Q: What does PBE0-D3(BJ)//ωB97X-D3(BJ) give for the gas-phase dissociation Ti(allyl)Cl3 → TiCl3 + allyl (remark: not checked against measurements)?
A: The bond dissociation energy at 0 K is 1.72 eV.

Task: estimate the PBE0-D3(BJ)//ωB97X-D3(BJ) result for TiCl$_{4}$(CO) → TiCl$_{3}$(CO) + Cl (gas phase) (remark: not checked against measurements).
Answer: bond dissociation energy at 0 K 3.25 eV

Task: estimate the ωB97M-V//ωB97X-D3(BJ) result for SF$_{5}$Br → SF$_{4}$Br + F (gas phase) (remark: not checked against measurements; a species has a lower, rearranged form).
Answer: bond dissociation energy at 0 K 4.30 eV

Q: What does ωB97M-V//ωB97X-D3(BJ) give for the TaF$_{4}$ + CF$_{3}$ dissociation channel of the isolated Ta(CF$_{3}$)F$_{4}$ molecule (remark: not checked against measurements)?
A: The bond dissociation energy at 0 K is 2.77 eV.

Task: estimate the ωB97M-V//ωB97X-D3(BJ) result for the gas-phase dissociation CH2C≡CH → C2H + CH2 (parent molecule: propargyl radical) (remark: not checked against measurements).
Answer: bond dissociation energy at 0 K 6.44 eV

Q: What does CCSD(T)//ωB97X-D3(BJ) give for the gas-phase dissociation BCl2(NEtMe) → BCl2 + NEtMe (remark: not checked against measurements)?
A: The bond dissociation energy at 0 K is 5.39 eV.

Task: estimate the ωB97M-V//ωB97X-D3(BJ) result for the gas-phase dissociation GaMe3(NH3) → GaMe2(NH3) + CH3 (remark: not checked against measurements).
Answer: bond dissociation energy at 0 K 3.36 eV

Task: estimate the PBE0-D3(BJ)//ωB97X-D3(BJ) result for GaCl$_{3}$(NH$_{3}$) → GaCl$_{2}$(NH$_{3}$) + Cl (gas phase) (remark: not checked against measurements).
Answer: bond dissociation energy at 0 K 4.42 eV